Simulation summary

LaNiRhIn intermetallic (space group Pmma, orthorhombic)
functional: r2SCAN+rVV10
density: 8.62 g/cm³
energy above competing phases: 34 meV/atom
cohesive energy: 4.99 eV/atom
states at Fermi level: 0.66 per eV per atom